First-principles data

When the etch step (*N)2(*NH)SiF + HCl(g) → (*N)(*NH)SiClF + *NH (HCl breaking the Si-N back bond (to *N)) on (0001) face of beta-Si₃N₄ bearing 6.0 fluorine atoms and 6.0 NH groups per square nanometer (supercell cross-section 1.50 nm²) is calculated with r2SCAN+rVV10 (remark: this method missed its lab check on barriers; a higher saddle may lie on the way; the saddle covers only a later part of the step; the saddle covers only part of the step), the reverse barrier is 0.06 eV.